Calculated properties

HISS gives the (110) surface of Rh3Pd (space group P4/mmm) (3.8 Å film) a density of electronic states g(E) within roughly 0.2 eV on either side of the Fermi level of 0.748 states/eV per atom.
HSEsol gives Rh8Cu (space group I4/mmm) a density of electronic states g(E) within roughly 0.2 eV on either side of the Fermi level of 1.102 states/eV per atom.
r²SCAN+rVV10 predicts that a tetragonal ScMnRuSi2(100) slab (space group I-4m2) (7.7 Å film) has a density of electronic states g(E) within roughly 0.2 eV on either side of the Fermi level of 0.484 states/eV per atom, a spin polarization P close to the Fermi level of 8.43 % and a highest spin magnetic moment among all atomic sites of 3.673 μ_B.
DFT-PBEsol predicts that a film with its surfaces parallel to the (110) planes of RhPt4 (about 9 Å thick ({210} on the underlying cubic axes), with Pd for the outermost Pt) has a density of electronic states g(E) within roughly 0.2 eV on either side of the Fermi level of 1.792 states/eV per atom.
DFT-r2SCAN predicts that the (110) surface of MgAuSb (space group F-43m) (9.1 Å film) has a density of electronic states g(E) within roughly 0.2 eV on either side of the Fermi level of 0.124 states/eV per atom.
BEEF-vdW predicts that a tetragonal CaGa4(100) slab (space group I4/mmm) (13.0 Å film) has a density of electronic states g(E) within roughly 0.2 eV on either side of the Fermi level of 0.331 states/eV per atom.
DFT-PBEsol gives Ti2ZnN MAX phase a density of electronic states g(E) within roughly 0.2 eV on either side of the Fermi level of 0.532 states/eV per atom.
DFT (LDA) gives a tetragonal Nb5Te4(101) slab (space group I4/m) (10.3 Å film) a density of electronic states g(E) within roughly 0.2 eV on either side of the Fermi level of 0.602 states/eV per atom.
r²SCAN+D3(BJ) predicts that a monoclinic La8AuZn2(100) slab (space group C2/m) (9.0 Å film) has a density of electronic states g(E) within roughly 0.2 eV on either side of the Fermi level of 1.061 states/eV per atom.
v2-sregTM gives tetragonal MgLaGa2Al (space group I-4m2) a density of electronic states g(E) within roughly 0.2 eV on either side of the Fermi level of 0.478 states/eV per atom.
DFT-PBEsol predicts that a tetragonal Pt8Ni(001) slab (space group I4/mmm) (7.7 Å film) has a density of electronic states g(E) within roughly 0.2 eV on either side of the Fermi level of 1.553 states/eV per atom, a spin polarization P close to the Fermi level of -14.73 % and a highest spin magnetic moment among all atomic sites of 0.904 μ_B.
DFT (LDA) gives the (100) surface of Ti3Ge (space group Cmcm) (9.0 Å film) a density of electronic states g(E) within roughly 0.2 eV on either side of the Fermi level of 1.206 states/eV per atom.